Computed values

Compound; System; Method; Remark; Result
baddeleyite-type hafnium oxide; Sn_Hf–Sr_Hf complex; HSE06 hybrid DFT; the host may rearrange around Sn_Hf–Sr_Hf(0); "metastable transition level ε(0/−1) measured from the VBM 1.32 eV; metastable transition level ε(0/−1) measured down from the CBM 4.36 eV"
corundum (alumina); C_Al–Zn_Al complex; HSE06 hybrid DFT; "C_Al–Zn_Al(-6) has rearranged away from the named sites; the host may rearrange around C_Al–Zn_Al(-6); C_Al–Zn_Al(-6) may not be converged"; "metastable transition level ε(−5/−6) measured from the VBM 6.21 eV; metastable transition level ε(−5/−6) measured down from the CBM 1.90 eV"